First-principles data

r²SCAN+rVV10 gives a (312) slab of tungsten silicide (W2Si) (space group I4/mcm) a work function Φ of 4.7 eV.
G₀W₀@r²SCAN (with r²SCAN's spin-orbit coupling added) predicts that strontium lead titanium oxide (SrPbTi2O6) (space group P4/mmm) has a computed minimum direct band gap (G0W0+SOC) of 3.07 eV and a computed G0W0+SOC direct–fundamental gap difference of 0.09 eV.